First-principles data

When BiGeAsO6 [#146] is calculated with HSE06, the net spin moment is 0.00 Bohr magnetons per atom.
When Ca2YAs2 [#166] is calculated with r²SCAN, the net spin moment is 0.00 Bohr magnetons per atom.
We ran r²SCAN on ZnAs2 [#33] and found that its net spin moment is 0.00 Bohr magnetons per atom.
We ran r²SCAN on Ni2BeSi [#123] and found that its net spin moment is 0.00 Bohr magnetons per atom.
We ran r²SCAN on ScTi2O3 [#189] and found that its net spin moment is 0.00 Bohr magnetons per atom.
We ran r2SCAN+rVV10 on AlTeI [#186] and found that its net spin moment is 0.00 Bohr magnetons per atom.
We ran r²SCAN on Mg3W2TeO12 [#13] and found that its net spin moment is 0.00 Bohr magnetons per atom.
When LaCuZnSbP [P3m1] is calculated with PBE, the net spin moment is 0.00 Bohr magnetons per atom.
When Rb2Ni3Se4 [#69] is calculated with r2SCAN+rVV10, the net spin moment is 0.00 Bohr magnetons per atom.
We ran r²SCAN on Ac3BeAlS7 [P63] and found that its net spin moment is 0.00 Bohr magnetons per atom.
When ThZrBi [I4/mmm] is calculated with r2SCAN+rVV10, the net spin moment is 0.00 Bohr magnetons per atom.
When Bi2InSe4I [#156] is calculated with r2SCAN+rVV10, the net spin moment is 0.00 Bohr magnetons per atom.
We ran r²SCAN on Li4NBr [#166] and found that its net spin moment is 0.00 Bohr magnetons per atom.
When Sr2Be5P7 [#115] is calculated with r²SCAN, the net spin moment is 0.00 Bohr magnetons per atom.
When Sr2Mg15Hg2 [#166] is calculated with r²SCAN, the net spin moment is 0.00 Bohr magnetons per atom.
When WPdP8 [C2] is calculated with r²SCAN, the net spin moment is 0.00 Bohr magnetons per atom.
When Sr3HfCu2Sb4 [#122] is calculated with r²SCAN, the net spin moment is 0.00 Bohr magnetons per atom.
When Cs2ThBr6 [Fm-3m] is calculated with r2SCAN+rVV10, the net spin moment is 0.00 Bohr magnetons per atom.
We ran r²SCAN on CaNi3Zn2 [#65] and found that its net spin moment is 0.00 Bohr magnetons per atom.
When SnICl2 [P-1] is calculated with r2SCAN+rVV10, the net spin moment is 0.00 Bohr magnetons per atom.
We ran PBEsol on Pd2BeAl [Fm-3m] and found that its net spin moment is 0.00 Bohr magnetons per atom.
We ran PBEsol on NbFeP [Pnma] and found that its net spin moment is 0.00 Bohr magnetons per atom.
When SbI2Cl [#71] is calculated with optB88-vdW, the net spin moment is 0.00 Bohr magnetons per atom.
When SrLuRuH5 [#44] is calculated with r²SCAN, the net spin moment is 0.00 Bohr magnetons per atom.
We ran r2SCAN+rVV10 on ZnIn2Se4 [#82] and found that its net spin moment is 0.00 Bohr magnetons per atom.
When Tc2Pt [#166] is calculated with PBE, the net spin moment is 0.00 Bohr magnetons per atom.
When KTaWO6 [#160] is calculated with r²SCAN, the net spin moment is 0.00 Bohr magnetons per atom.
When La5YF18 [#5] is calculated with r²SCAN, the net spin moment is 0.00 Bohr magnetons per atom.
We ran r2SCAN+rVV10 on NiP8 [#12] and found that its net spin moment is 0.00 Bohr magnetons per atom.
When LaTh2 [#71] is calculated with r²SCAN, the net spin moment is 0.00 Bohr magnetons per atom.
When Li2YInO4 [#119] is calculated with r²SCAN, the net spin moment is 0.00 Bohr magnetons per atom.
We ran r2SCAN+rVV10 on LaBr4O2(ClO2) [P1] and found that its net spin moment is 0.00 Bohr magnetons per atom.